DFT results

crystal & symmetry & system & theory & remark & result & experimental value \\
\hline
Li₇Au₂N₃ & R3̄m & - & r2SCAN & doubtful: it includes the strain energy of another functional's geometry & energy of formation -0.34 eV/atom & - \\
AuAg & Pmmn & (010) surface, 6.1 Å film & revPBE & - & density of states within about 0.2 eV of the Fermi level 0.350 states/eV per atom & - \\
TiSSe & P3m1 & two-dimensional (2D) nanosheet, layer count 1 & PBEsol & - & density of states within about 0.2 eV of the Fermi level 0.271 states/eV per atom & - \\
alpha-ThSi2-type LaSi₂ & - & - & PBE & - & lattice constant a 4.334 Å; lattice constant c 13.87 Å & a = 4.27, c = 13.72 Å (Cc type (ThSi2)) \\